Calculated properties

Compound & Symmetry & Method & Result & experiment \\
\hline
Cs4AuInSn3 & Cc & r2SCAN & net spin moment 0.00 μB per atom & - \\
AuCuFe₂P₂ & Cm & r²SCAN+rVV10 & volume 12.6 A^3/atom & - \\
P2O5 & P21/m & r²SCAN+rVV10 & modulus of rigidity (G) 24 GPa; E-modulus 59 GPa & P2O5 (amorphous): shear modulus 12.1 GPa, Young's modulus 31.4 GPa \\
Ga₃Si₂Ti & Cmc2₁ & r2SCAN & formation enthalpy -0.20 eV atom⁻¹ & - \\